r2SCAN+D3(BJ)-ATM predicts that Y$_{6}$C$_{3}$Se$_{2}$S (space group C2/m) ((001)-plane biaxial strain: +1.5%) has a calculated band gap of 0.17 eV. HSE12s gives Pt$_{7}$Ni$_{2}$ (space group P-31m) ((11-20)-plane biaxial strain: +2.4%) a calculated band gap of 0.00 eV. HSE06 hybrid DFT predicts that In4AlN2Sb3 (space group R3m) has a calculated band gap of 0.00 eV. WC gives Be$_{2}$CuGaS$_{4}$ (space group I-42m) a calculated band gap of 2.13 eV. r2SCAN meta-GGA predicts that InAlBSb$_{3}$ (space group P3m1) has a calculated band gap of 0.00 eV. HSE06 hybrid DFT gives orthorhombic ZnSiN$_{2}$ (space group Pna2$_{1}$) (shear strain of +3.6% between the [001] and [100] directions) a calculated band gap of 4.82 eV. evGW0@PBEsol predicts that Sr3CaBr8 (space group I4/mmm) (-1.5% uniaxial strain along [001]) has a calculated band gap of 5.95 eV. r2SCAN meta-GGA gives TiRuFeAl (space group I-4m2) a calculated band gap of 0.00 eV.